{"formula": "Ti₃Pd₃Ge₂Si", "sg": "Imm2", "xc": "SevenNet-l3i5 (machine-learned potential)", "Voigt–Reuss–Hill shear modulus [GPa]": 36.74, "modulus of elasticity (Hill average) [GPa]": 100.9, "ν (Hill average)": 0.373, "longitudinal sound speed in the polycrystalline material [km/s]": 5.195, "aggregate shear-wave velocity V_S [km/s]": 2.340, "Debye temperature from elastic constants [K]": 302.6}
{"formula": "AgCu₂PbSe₄", "sg": "I-42m", "xc": "SevenNet-l3i5 (machine-learned potential)", "Voigt–Reuss–Hill shear modulus [GPa]": 10.06, "modulus of elasticity (Hill average) [GPa]": 28.34, "elastic constant C11 [GPa]": 58.37, "elastic constant C12 [GPa]": 47.09, "elastic constant C13 [GPa]": 48.54, "elastic constant C33 [GPa]": 64.90}
{"formula": "Ni₅CoPd₃Pt", "sg": "Pmm2", "xc": "EAM (force field)", "Voigt–Reuss–Hill shear modulus [GPa]": 53.91, "modulus of elasticity (Hill average) [GPa]": 146.3, "ν (Hill average)": 0.357, "longitudinal sound speed in the polycrystalline material [km/s]": 4.604, "aggregate shear-wave velocity V_S [km/s]": 2.171, "Debye temperature from elastic constants [K]": 312.7}
{"formula": "Ba₂Pd₆SiAs", "sg": "R-3m", "xc": "PET-OMat-S (machine-learned potential)", "Voigt–Reuss–Hill shear modulus [GPa]": 23.00, "modulus of elasticity (Hill average) [GPa]": 63.16, "elastic constant C11 [GPa]": 126.8, "elastic constant C12 [GPa]": 69.04, "elastic constant C13 [GPa]": 62.86, "elastic constant C33 [GPa]": 108.5}
{"formula": "Co₄Pd₃Ru", "sg": "Immm", "xc": "MACE-MPA-0 (machine-learned potential)", "Voigt–Reuss–Hill shear modulus [GPa]": 87.18, "modulus of elasticity (Hill average) [GPa]": 226.7, "ν (Hill average)": 0.300, "longitudinal sound speed in the polycrystalline material [km/s]": 5.435, "aggregate shear-wave velocity V_S [km/s]": 2.904, "Debye temperature from elastic constants [K]": 408.9}
{"formula": "KCl2", "sg": "C2/m", "xc": "rev-vdW-DF2", "Voigt–Reuss–Hill shear modulus [GPa]": 6.54, "modulus of elasticity (Hill average) [GPa]": 17.11, "ν (Hill average)": 0.309, "longitudinal sound speed in the polycrystalline material [km/s]": 3.477, "aggregate shear-wave velocity V_S [km/s]": 1.830}
{"formula": "Mg₂Hg₂SeTe₃", "sg": "R3m", "xc": "MACE-MPA-0 (machine-learned potential)", "Voigt–Reuss–Hill shear modulus [GPa]": 13.73, "modulus of elasticity (Hill average) [GPa]": 36.45, "ν (Hill average)": 0.328, "longitudinal sound speed in the polycrystalline material [km/s]": 3.115, "aggregate shear-wave velocity V_S [km/s]": 1.577, "Debye temperature from elastic constants [K]": 162.0}
{"formula": "Ti₂Mn₃Al", "sg": "Cmmm", "xc": "PET-OMat-S (machine-learned potential)", "Voigt–Reuss–Hill shear modulus [GPa]": 75.05, "modulus of elasticity (Hill average) [GPa]": 189.5, "ν (Hill average)": 0.262, "longitudinal sound speed in the polycrystalline material [km/s]": 6.238, "aggregate shear-wave velocity V_S [km/s]": 3.540, "Debye temperature from elastic constants [K]": 494.8}